First-principles data

antipolar orthorhombic (Pbca) HfO2 with N on 1.56% of the anion sites and F on 1.56% of the anion sites, Hf32O62NF supercell, zero stress | r²SCAN+rVV10 | effective CN of Hf 6.8 | average length of bonds to Hf 2.135 Å | effective CN of O 3.5 | average length of bonds to O 2.132 Å | effective CN of N 4.0 | average length of bonds to N 2.101 Å